- reaction Ru(dmbd)(CO)3(g) + 5/4 CH3OH(g) → Ru(s) + 5/4 dmbd(g) + 3/2 CO2(g) + 5/4 HCHO(g), dmbd: 2,3-dimethylbutadiene: optB88-vdW//rev-vdW-DF2 (remark: this method missed its lab check, putting depositions too far uphill) reaction energy from total electronic energies 0.51 eV, free energy change of the reaction at 200 °C, 1 bar of each gas -0.65 eV, free energy change of the reaction at 300 °C, 1 bar of each gas -0.87 eV, free energy change of the reaction at 400 °C, 1 bar of each gas -1.08 eV